DFT results

HISS predicts that regular Si-O bond near the a-Hf0.5Zr0.5O2/a-SiO2 interface (1.5 Å into the amorphous SiO2 from interface 1, total charge 0, reaction: Si-O + H2O → Si-OH + H-O) (remark: one path at one site in one model; an end point may not be fully relaxed; may include a change elsewhere in the stack; not checked against measurements) has an E_FS − E_IS of -0.17 eV.
HISS gives a Si DB with three C nearest neighbours near the interface of SiO2/4H-SiC, polar faces (0.8 Å into the 4H-SiC from interface 1, the Si face, (0001), of 4H-SiC against SiO2, total charge 0, reaction: Si-H + H′2 → Si-H′ + HH′) (remark: one path at one site in one model; an end point may not be fully relaxed; the reactants have a lower arrangement; the products have a lower arrangement; the same calculation in HSE06 missed its lab check) an E_FS − E_IS of 0.00 eV.
r2SCAN+rVV10 gives oxygen vacancy near the Si4O5N2/Si(001) interface (4.7 Å into the amorphous Si4O5N2 from interface 1, total charge 0, reaction: among the atoms of Si-Si + HF, a step that breaks F-H and forms Si-H and Si-F) (remark: one path at one site in one model; the start is hardly a minimum; may include a change elsewhere in the stack; the reactants have a lower arrangement; the products have a lower arrangement; not checked against measurements) an E_FS − E_IS of -3.99 eV.
HSE06+D3(BJ) gives an O vacancy near the interface of amorphous HfO2 on monolayer MoS2 (3.1 Å into the amorphous HfO2 from interface 1, total charge +2, reaction: among the atoms of H in the O vacancy + H on a nearby anion, a step that breaks O-H and forms Hf-H, O-H and O-H) (remark: one path at one site in one model; not checked against measurements) an E_FS − E_IS of 0.31 eV.